Calculated properties

Task: estimate the DFT-PBEsol result for Li2CdI4 (P-42m) (-1.2% biaxial strain in the (001) plane).
Answer: static dielectric constant κ 5.8

Q: What does DFT-r2SCAN give for SrNb2S6 (C2/m)?
A: The static dielectric constant κ is 22.2.

Q: What does DFT-PBEsol give for orthorhombic CuCsS (#63) ([010] axis strained uniaxially by -1.2%)?
A: The static dielectric constant κ is 8.2.

Q: What does DFT-PBEsol give for Li2RbPSeS3 (Cm)?
A: The static dielectric constant κ is 7.7.

Task: estimate the r2SCAN+D3(BJ)-ATM result for cubic BNbO$_4$ (#216).
Answer: static dielectric constant κ 5.4

Task: estimate the DFT-PBEsol result for triclinic Ga$_2$Al$_2$CaO$_7$ (#2).
Answer: static dielectric constant κ 11.0

Measurements on unstrained Li2O (Fm-3m) find a static permittivity of 8.1 (single crystal, 298 K).
Q: What does r2SCAN+D3(BJ) give for cubic Li$_2$O (#225) (applied [001]–[110] shear of +2.25%)?
A: The static dielectric constant κ is 6.6.

Task: estimate the DFT-PBEsol result for trigonal KCs$_2$Cl$_3$ (#164).
Answer: static dielectric constant κ 5.9

Q: What does AM05 give for cubic MoMgSrBaO$_6$ (#216) (20 GPa)?
A: The static dielectric constant κ is 19.9.

Q: What does DFT-PBEsol give for triclinic LiNa$_3$H$_4$Se$_4$ (#1)?
A: The static dielectric constant κ is 5.3.

Q: What does DFT-r2SCAN give for SbGaS3 (R3c) (remark: doubtful)?
A: The static dielectric constant κ is 33.0.

Task: estimate the DFT-PBEsol result for tetragonal Zn$_3$Be$_2$S$_4$Se (#119) (applied [100]–[001] shear of +2.4%).
Answer: static dielectric constant κ 8.5

Task: estimate the DFT-PBEsol result for rhombohedral CdSiF$_6$ (#148).
Answer: static dielectric constant κ 5.4

Q: What does DFT-PBEsol give for hexagonal KS (#194)?
A: The static dielectric constant κ is 6.8.

Q: What does r2SCAN+D3(BJ) give for O6Rb4SSe (P3m1, trigonal)?
A: The static dielectric constant κ is 6.9.

Task: estimate the DFT-PBEsol result for tetragonal AgLi$_2$PO$_4$ (#121).
Answer: static dielectric constant κ 7.3

Q: What does DFT-r2SCAN give for BaBi2ZrO6 (R-3)?
A: The static dielectric constant κ is 56.8.

Q: What does DFT-r2SCAN give for tetragonal AlGaCu$_2$S$_4$ (#82)?
A: The static dielectric constant κ is 8.8.

When unstrained ZnO (P63mc) is measured, the static permittivity is 9 (300 K, bulk material).
Q: What does DFT-r2SCAN give for B1 ZnO ([111] axis strained uniaxially by -0.5%)?
A: The static dielectric constant κ is 24.0.

Task: estimate the DFT-PBEsol result for orthorhombic PdTl$_2$Cl$_3$Br (#38) ([001] axis strained uniaxially by -0.8%).
Answer: static dielectric constant κ 12.9

Task: estimate the DFT-r2SCAN result for tetragonal SnZn$_2$SiN$_4$ (#82) (ε$_{biax}$ = +2% in the (001) plane, all other strains zero).
Answer: static dielectric constant κ 11.4

Task: estimate the DFT-PBEsol result for GeSn2C3 (P3m1) (remark: doubtful).
Answer: static dielectric constant κ 13.1

Task: estimate the DFT-r2SCAN result for rhombohedral AuKF$_6$ (#148).
Answer: static dielectric constant κ 5.1

Q: What does DFT-r2SCAN give for rhombohedral PbSb$_2$SnO$_6$ (#146)?
A: The static dielectric constant κ is 8.4.